Calculated properties

Crystal & Method & Remark & Result \\
\hline
cubic Li$_2$S(111)/fluorite ThO$_2$(111) heterojunction & r²SCAN+rVV10 with HSE06 band edges & - & valence offset (film less substrate) 1.11 eV; conduction offset (film less substrate) -0.595 eV \\
orthorhombic Ba$_2$ZnSb$_2$(011)/hexagonal MoS$_2$(0001) junction & r²SCAN+rVV10 & - & work of separation 0.414 J/m²; shortest distance across 2.59 Å; interface dipole -0.775 eV \\
hexagonal Pd$_2$Si(11$\bar{2}$1) deposited on monoclinic Te$_2$O$_5$(001) & r²SCAN+rVV10 with HSE06 band edges & this method failed a lab check: a barrier's change between two metals on one substrate & electron barrier 0.549 eV; hole barrier 2.79 eV \\
P63/mmc Re(10-10) on Pnma Ca2Ge(001) & r²SCAN+rVV10 & this method failed a lab check: work of separation & work of separation 2.37 J/m² \\
fcc Au(100)/tetragonal SnF$_4$(001) junction & r²SCAN+rVV10 & - & shortest distance across 3.10 Å; interface dipole -1.84 eV \\
P63/mmc BN(0001) on R-3m YOF(0001) & r²SCAN+rVV10 with HSE06 band edges & - & valence offset (film less substrate) 0.888 eV; conduction offset (film less substrate) -0.254 eV \\
CuAu(101)/WO$_3$(001) (monoclinic tungsten trioxide type) stack & r²SCAN+rVV10 with HSE06 band edges & - & electron barrier 0.348 eV \\
bilayer with Mo$_x$W$_{1-x}$S$_2$ (x = 0.75) on top of ZrS$_2$ & r²SCAN+rVV10 & - & binding energy 15.8 meV/Å²; spacing 3.31 Å; interface dipole -0.0756 eV \\
I-42m Cu2HgGeS4(001) on P-4m2 Ga2AsP(100) [zincblende (110)], fit 2 & r²SCAN+rVV10 & - & work of separation 0.533 J/m²; shortest distance across 2.25 Å; interface dipole -0.313 eV \\
fcc Au(100) deposited on triclinic HfZrO$_4$(110) [baddeleyite (110)] & r²SCAN+rVV10 with HSE06 band edges & this method failed a lab check: a barrier's change between two metals on one substrate & electron barrier 2.66 eV; hole barrier 2.71 eV \\
tetragonal Cu$_2$S(102)/rhombohedral YOF(0001) heterojunction & r²SCAN+rVV10 with HSE06 band edges & - & valence offset (film less substrate) 2.35 eV; conduction offset (film less substrate) -2.99 eV \\
Au(111)/1L Bi$_2$Se$_3$ & r²SCAN+rVV10 & - & unrelaxed work of separation 0.611 J/m²; spacing 2.75 Å; work function of the contact 5.38 eV; change of vacuum level on adding the sheet -0.565 eV \\
TiN(001)/HfO$_2$(111) (baddeleyite structure) stack & r²SCAN+rVV10 & this method failed a lab check: a work of adhesion's change between two substrates & contact angle 123 degrees \\
orthorhombic AlInN$_2$(010) [wurtzite (10-10)]/β-TeO$_3$(01$\bar{1}$2) heterojunction & r²SCAN+rVV10 with HSE06 band edges & - & valence offset (film less substrate) 1.56 eV; conduction offset (film less substrate) 0.932 eV \\
trigonal MgCl$_2$(0001)/orthorhombic InS(101) heterojunction & r²SCAN+rVV10 with HSE06 band edges & - & valence offset (film less substrate) -3.57 eV; conduction offset (film less substrate) 1.55 eV \\
hexagonal Ta$_4$AlC$_3$(0001) deposited on α-Cr$_2$O$_3$(0001) & r²SCAN+rVV10 with HSE06 band edges & this method failed a lab check: a barrier's change between two metals on one substrate & electron barrier 0.968 eV; hole barrier 3.58 eV \\
cubic CdS(100)/orthorhombic BaB$_2$Se$_6$(001) junction & r²SCAN+rVV10 & - & work of separation 0.286 J/m²; shortest distance across 2.84 Å; interface dipole 0.439 eV \\
hexagonal Ta$_3$AlC$_2$(0001)/orthorhombic SrBi$_2$Ta$_2$O$_9$(110) junction & r²SCAN+rVV10 & this method failed a lab check: work of separation & work of separation 1.98 J/m² \\
Si(100) covered by Pt$_2$Ge & r²SCAN with HSE06 band edges & - & electron barrier 0.673 eV; hole barrier 0.446 eV \\
Fm-3m Al(111) on Pnnm Zr2Se(010), fit 2 & r²SCAN+rVV10 & - & work of separation 2.23 J/m²; shortest distance across 2.69 Å; contact potential 0.284 eV \\
Au(111)/MgO(110) (rock salt type) stack & r²SCAN+rVV10 & - & spacing 2.43 Å \\
tetragonal PtS(110)/tetragonal SnO$_2$(100) junction & r²SCAN+rVV10 & - & work of separation 1.30 J/m²; shortest distance across 2.11 Å; interface dipole -0.629 eV \\
cubic La(111)/fcc Al(111) junction & r²SCAN+rVV10 & - & work of separation 2.23 J/m²; shortest distance across 2.90 Å; contact potential -0.743 eV \\
Nb(110)/LaAlO$_3$(11$\bar{2}$0) (rhombohedral perovskite type) stack & r²SCAN+rVV10 with HSE06 band edges & - & electron barrier 1.19 eV \\